Computed values

DFT-r2SCAN gives Ta5VW4 in P4/mmm a mean Bader charge on tantalum atoms of 0.54 e, a mean Bader charge on vanadium atoms of 0.30 e and a mean Bader charge on tungsten atoms of -0.75 e.

r²SCAN+rVV10 predicts that monoclinic AuBa6P2N in P2_1/c has a mean Bader charge on barium atoms of 1.18 e, a mean Bader charge on gold atoms of -1.46 e, a mean Bader charge on phosphorus atoms of -1.89 e and a mean Bader charge on nitrogen atoms of -1.84 e.

r²SCAN+U gives CsK2WF6 in P21/c a mean Bader charge on cesium atoms of 0.93 e, a mean Bader charge on potassium atoms of 0.90 e, a mean Bader charge on tungsten atoms of 2.19 e and a mean Bader charge on fluorine atoms of -0.82 e.

DFT-r2SCAN predicts that CuSc6Se5 in C2/m has a mean Bader charge on copper atoms of -2.17 e, a mean Bader charge on scandium atoms of 1.59 e and a mean Bader charge on selenium atoms of -1.48 e.

DFT-r2SCAN predicts that orthorhombic PaInCoS3 in Cmcm has a mean Bader charge on cobalt atoms of 0.46 e, a mean Bader charge on indium atoms of 0.73 e, a mean Bader charge on protactinium atoms of 2.10 e and a mean Bader charge on sulfur atoms of -1.10 e.

DFT-r2SCAN gives tetragonal AlPtPd6 in P4/mmm a mean Bader charge on palladium atoms of -0.26 e, a mean Bader charge on platinum atoms of -0.26 e and a mean Bader charge on aluminum atoms of 1.79 e.

DFT-r2SCAN gives rhombohedral Pd7P3 in R-3 a mean Bader charge on palladium atoms of 0.00 e and a mean Bader charge on phosphorus atoms of 0.00 e.

r²SCAN+rVV10 predicts that trigonal RuTlLiBr6 in P312 has a mean Bader charge on lithium atoms of 0.90 e, a mean Bader charge on thallium atoms of 0.74 e, a mean Bader charge on ruthenium atoms of 1.09 e and a mean Bader charge on bromine atoms of -0.46 e.

r²SCAN+rVV10 predicts that orthorhombic Bi4La5Se in Immm has a mean Bader charge on lanthanum atoms of 1.56 e, a mean Bader charge on bismuth atoms of -1.58 e and a mean Bader charge on selenium atoms of -1.44 e.

DFT-r2SCAN predicts that Co2CrSi in Fm-3m has a mean Bader charge on cobalt atoms of -0.43 e, a mean Bader charge on chromium atoms of 0.80 e and a mean Bader charge on silicon atoms of 0.06 e.

DFT-r2SCAN gives rhombohedral Zr2CSe in R3m a mean Bader charge on zirconium atoms of 1.73 e, a mean Bader charge on carbon atoms of -2.19 e and a mean Bader charge on selenium atoms of -1.27 e.

DFT-r2SCAN gives orthorhombic PtRhSr2 in Amm2 a mean Bader charge on strontium atoms of 1.31 e, a mean Bader charge on rhodium atoms of -1.16 e and a mean Bader charge on platinum atoms of -1.46 e.

r²SCAN+rVV10 gives rhombohedral PuRbSeS in R3m a mean Bader charge on rubidium atoms of 0.79 e, a mean Bader charge on plutonium atoms of 1.78 e, a mean Bader charge on selenium atoms of -1.26 e and a mean Bader charge on sulfur atoms of -1.32 e.

DFT-r2SCAN gives PdCu8 in I4/mmm a mean Bader charge on palladium atoms of -0.41 e and a mean Bader charge on copper atoms of 0.05 e.

r²SCAN+U gives tetragonal CrCuAsO6 in P4_2nm a mean Bader charge on copper atoms of 1.51 e, a mean Bader charge on chromium atoms of 2.13 e, a mean Bader charge on arsenic atoms of 2.92 e and a mean Bader charge on oxygen atoms of -1.09 e.

r²SCAN+U predicts that orthorhombic Mn2AcTlO6 in Imm2 has a mean Bader charge on thallium atoms of 1.37 e, a mean Bader charge on manganese atoms of 1.84 e, a mean Bader charge on actinium atoms of 2.30 e and a mean Bader charge on oxygen atoms of -1.23 e.